First-principles data

Calculations on Ruddlesden-Popper-type Sr$_{4}$Ti$_{3}$O$_{10}$ ((001) film clamped to the lattice of SrMoO3, space group Aea2, the ideal Ruddlesden-Popper cell's axes a ≤ b) with DFT-PBEsol (remark: not checked against measurements; the cell is polar, so this may be a frozen ferroelectric's response) yield an ionic polarization from formal charges of 16.0 μC/cm².
With ωB97M-V//ωB97X-D3(BJ), we obtain for gaseous Ru(O)H⁺ (triplet, cation of: hydridooxoruthenium) (remark: a ground state's spin is unsure) an electronic energy of the quintet relative to the triplet of 0.32 eV.
With r2SCAN-D4//ωB97X-D3(BJ), we obtain for the gas-phase negative-ion formation process FeI + e⁻ → I⁻ + Fe (remark: not checked against measurements; a ground state's spin is unsure) a thermochemical threshold energy at 0 K of -0.42 eV.
Calculations on the H$_{2}$F$_{3}$⁻-induced splitting of the Si–N bond of the water-solvated silicon nitride cluster Si(NH$_{2}$)$_{3}$-NH$_{2}$ (3 further explicit waters, etchant at 1 mol/L, associative path) with LC-ωPBE-D3(BJ)/SMD//B3LYP-D4 (remark: this method missed its lab check; the change with temperature is unreliable; ωB97M-V's Si-N barriers are far below those from measured etch rates) yield a log10 of the Eyring rate per bond in s⁻¹ (80 °C, 1 mol/L of etchant) of 8.9.